Formula; Symmetry; Functional; Remark; ΔHf [eV atom⁻¹]
orthorhombic MnTa₃; Cmmm; HSE06; -; 0.4
La2IrAg; R3m; r2SCAN+rVV10; -; -0.5
WZr2TiN4; Pmm2; SevenNet-l3i5 (machine-learned potential); -; -1.2
trigonal Zn₂MgSb₂; P3̄m1; PET-OMat-S (machine-learned potential); -; -0.1
Mg5Au3; Cmmm; rev-vdW-DF2; doubtful: it includes the strain energy of another functional's geometry; -0.5
tetragonal Zn₂OS; I4̄2d; r2SCAN+D3(BJ); -; -1.3
tetragonal YSi₂ (yttrium disilicide); I4/mmm; PBEsol; -; -0.3
SnHgSeTe; P-6m2; LDA; doubtful: it includes the strain energy of another functional's geometry; -0.1
Al4P3As; Amm2; LDA; -; -0.6
La4PAsBiSb; P2/m; SOGGA; -; -1.3
trigonal Al₃InP₃N; P3m1; MACE-MPA-0 (machine-learned potential); -; -0.5
Cs2K2Na3LiTe4; Fmm2; vdW-DF2; -; -1.1